Computed values

WSSe, sheet / rSCAN (remark: doubtful) / ionization potential 6.0 eV
ZnSnS$_2$, sheet / DFT (r2SCAN) (remark: doubtful) / ionization potential 6.2 eV